collision-limit rate theory on CCSD(T)//ωB97X-D3(BJ) predicts that TiBr4 + AlCl3 → TiBr3Cl + AlBrCl2 (gas-phase ligand exchange) (remark: not checked against measurements; no saddle was found, and the real rate may be far lower) has a common logarithm of an upper bound on the second-order rate coefficient in cm³ molecule⁻¹ s⁻¹ at 100 °C in the infinite-pressure limit of -9.8, a common logarithm of an upper bound on the second-order rate coefficient in cm³ molecule⁻¹ s⁻¹ at 200 °C in the infinite-pressure limit of -9.7, a common logarithm of an upper bound on the second-order rate coefficient in cm³ molecule⁻¹ s⁻¹ at 300 °C in the infinite-pressure limit of -9.6 and a common logarithm of an upper bound on the second-order rate coefficient in cm³ molecule⁻¹ s⁻¹ at 400 °C in the infinite-pressure limit of -9.6.
collision-limit rate theory on ωB97M-V//ωB97X-D3(BJ) gives HfF4 + TiCl4 → HfClF3 + TiCl3F (gas-phase ligand exchange) (remark: not checked against measurements; no saddle was found, and the real rate may be far lower) a common logarithm of an upper bound on the second-order rate coefficient in cm³ molecule⁻¹ s⁻¹ at 100 °C in the infinite-pressure limit of -9.7, a common logarithm of an upper bound on the second-order rate coefficient in cm³ molecule⁻¹ s⁻¹ at 200 °C in the infinite-pressure limit of -9.6, a common logarithm of an upper bound on the second-order rate coefficient in cm³ molecule⁻¹ s⁻¹ at 300 °C in the infinite-pressure limit of -9.6 and a common logarithm of an upper bound on the second-order rate coefficient in cm³ molecule⁻¹ s⁻¹ at 400 °C in the infinite-pressure limit of -9.6.
collision-limit rate theory on ωB97M-V//ωB97X-D3(BJ) predicts that the gas-phase formation of Al(CH3O)F2 and HF from AlF3 and CH3OH by protonolysis (remark: this method missed its lab check on rates; no saddle was found, and the real rate may be far lower; the pair may be trapped as a complex) has a common logarithm of an upper bound on the second-order rate coefficient in cm³ molecule⁻¹ s⁻¹ at 100 °C in the infinite-pressure limit of -14.8, a common logarithm of an upper bound on the second-order rate coefficient in cm³ molecule⁻¹ s⁻¹ at 200 °C in the infinite-pressure limit of -13.6, a common logarithm of an upper bound on the second-order rate coefficient in cm³ molecule⁻¹ s⁻¹ at 300 °C in the infinite-pressure limit of -12.8 and a common logarithm of an upper bound on the second-order rate coefficient in cm³ molecule⁻¹ s⁻¹ at 400 °C in the infinite-pressure limit of -12.2.
collision theory for hard spheres 5 Å across gives the gas-phase metathesis of InF3 with SiH3N(CH3)2 to form In(N(CH3)2)F2 and SiH3F (remark: not checked against measurements; no saddle was found, and the real rate may be far lower; one step's saddle wasn't found in DFT) a common logarithm of an upper bound on the second-order rate coefficient in cm³ molecule⁻¹ s⁻¹ at 100 °C in the infinite-pressure limit of -9.5, a common logarithm of an upper bound on the second-order rate coefficient in cm³ molecule⁻¹ s⁻¹ at 200 °C in the infinite-pressure limit of -9.5, a common logarithm of an upper bound on the second-order rate coefficient in cm³ molecule⁻¹ s⁻¹ at 300 °C in the infinite-pressure limit of -9.4 and a common logarithm of an upper bound on the second-order rate coefficient in cm³ molecule⁻¹ s⁻¹ at 400 °C in the infinite-pressure limit of -9.4.
collision theory for hard spheres 5 Å across gives the homogeneous gas reaction Al(CH3)3 + SiF2 → Al(SiF2CH3)(CH3)2 (bond insertion) (remark: not checked against measurements; no saddle was found, and the real rate may be far lower; one step's saddle wasn't found in DFT; may be far slower at low pressure) a common logarithm of an upper bound on the second-order rate coefficient in cm³ molecule⁻¹ s⁻¹ at 100 °C in the infinite-pressure limit of -9.4, a common logarithm of an upper bound on the second-order rate coefficient in cm³ molecule⁻¹ s⁻¹ at 200 °C in the infinite-pressure limit of -9.4, a common logarithm of an upper bound on the second-order rate coefficient in cm³ molecule⁻¹ s⁻¹ at 300 °C in the infinite-pressure limit of -9.3 and a common logarithm of an upper bound on the second-order rate coefficient in cm³ molecule⁻¹ s⁻¹ at 400 °C in the infinite-pressure limit of -9.3.
collision-limit rate theory on r2SCAN-D4//ωB97X-D3(BJ) predicts that the gas-phase ligand-exchange pathway from Ni(tmeda)Cl2 + BH3 to NiH(tmeda)Cl + BH2Cl (tmeda: tetramethylethylenediamine) (remark: not checked against measurements; no saddle was found, and the real rate may be far lower; a ground state's spin is unsure) has a common logarithm of an upper bound on the second-order rate coefficient in cm³ molecule⁻¹ s⁻¹ at 100 °C in the infinite-pressure limit of -17.2, a common logarithm of an upper bound on the second-order rate coefficient in cm³ molecule⁻¹ s⁻¹ at 200 °C in the infinite-pressure limit of -15.2, a common logarithm of an upper bound on the second-order rate coefficient in cm³ molecule⁻¹ s⁻¹ at 300 °C in the infinite-pressure limit of -14.0 and a common logarithm of an upper bound on the second-order rate coefficient in cm³ molecule⁻¹ s⁻¹ at 400 °C in the infinite-pressure limit of -13.1.
collision-limit rate theory on CCSD(T)//ωB97X-D3(BJ) gives NbBr5 + AlI3 → NbBr4I + AlBrI2 (gas-phase ligand exchange) (remark: not checked against measurements; no saddle was found, and the real rate may be far lower) a common logarithm of an upper bound on the second-order rate coefficient in cm³ molecule⁻¹ s⁻¹ at 100 °C in the infinite-pressure limit of -9.8, a common logarithm of an upper bound on the second-order rate coefficient in cm³ molecule⁻¹ s⁻¹ at 200 °C in the infinite-pressure limit of -9.8, a common logarithm of an upper bound on the second-order rate coefficient in cm³ molecule⁻¹ s⁻¹ at 300 °C in the infinite-pressure limit of -9.8 and a common logarithm of an upper bound on the second-order rate coefficient in cm³ molecule⁻¹ s⁻¹ at 400 °C in the infinite-pressure limit of -9.7.
collision-limit rate theory on CCSD(T)//ωB97X-D3(BJ) predicts that ZrCl4 + Al(CH3)3 → Zr(CH3)Cl3 + Al(CH3)2Cl (gas-phase ligand exchange) (remark: not checked against measurements; no saddle was found, and the real rate may be far lower; a second search found a slower path, over a saddle) has a common logarithm of an upper bound on the second-order rate coefficient in cm³ molecule⁻¹ s⁻¹ at 100 °C in the infinite-pressure limit of -10.3, a common logarithm of an upper bound on the second-order rate coefficient in cm³ molecule⁻¹ s⁻¹ at 200 °C in the infinite-pressure limit of -10.0, a common logarithm of an upper bound on the second-order rate coefficient in cm³ molecule⁻¹ s⁻¹ at 300 °C in the infinite-pressure limit of -9.7 and a common logarithm of an upper bound on the second-order rate coefficient in cm³ molecule⁻¹ s⁻¹ at 400 °C in the infinite-pressure limit of -9.6.